Calculated properties

LAK on r2SCAN geometries predicts that an O atom (bonded to 2 In and 1 Zn; 3.09 Å from the defect) at an O vacancy (charge +2; the missing O was bonded to 3 In and 1 Zn; nearest metals In at 2.2 Å, In at 2.4 Å, In at 2.8 Å, In at 3.3 Å and Zn at 3.5 Å) in low-density a-InGaZnO4 model with ρ = 5.53 g·cm⁻³ (remark: such values missed their lab check; a learned potential made the glass; includes a lasting rearrangement of the glass) has a quadrupole coupling C_Q of ¹⁷O of 5.13 MHz.